DFT results

Formula; Space group; Case; Functional; Remark; Result; experimental value
rocksalt aluminium arsenide; -; -; r2SCAN meta-GGA; -; "density of states N(E) averaged over approximately EF ± 0.2 eV 0.350 states/eV per atom; Fermi velocity averaged over the Fermi surface 7.336 10⁵ m/s"; -
trigonal Sn2In4Au3; P-3m1, #164; +1.5% uniaxial strain along [0001]; r²SCAN+SOC; -; density of states N(E) averaged over approximately EF ± 0.2 eV 0.320 states/eV per atom; -
cubic perovskite strontium ferrate(IV); Pm-3m, #221; -; r2SCAN meta-GGA; -; "density of states N(E) averaged over approximately EF ± 0.2 eV 0.164 states/eV per atom; near-EF spin polarization 16.73 %; maximum local spin moment 3.350 μ_B"; ordered moment 2.7 μB (cubic perovskite, for Fe, spiral order, near-stoichiometric oxygen)
SnTaS4; -; two-dimensional structure; r2SCAN meta-GGA; -; density of states N(E) averaged over approximately EF ± 0.2 eV 0.404 states/eV per atom; -
monoclinic Mo2W3N5; Cm, #8; +1% biaxial strain in the (100) plane, other dimensions held; WC; -; density of states N(E) averaged over approximately EF ± 0.2 eV 0.518 states/eV per atom; -
tetragonal Ni6GeSi; P4/mmm, #123; -2% uniaxial strain along [001]; r2SCAN meta-GGA; doubtful; density of states N(E) averaged over approximately EF ± 0.2 eV 0.486 states/eV per atom; -
hexagonal Ti2SiGe; P-6m2, #187; -; optB88-vdW; doubtful; density of states N(E) averaged over approximately EF ± 0.2 eV 0.420 states/eV per atom; -
Mn2NCl; R-3m; -; DFT (PBE); not the ground state; "density of states N(E) averaged over approximately EF ± 0.2 eV 0.592 states/eV per atom; Fermi velocity averaged over the Fermi surface 2.493 10⁵ m/s; maximum local spin moment 2.739 μ_B"; -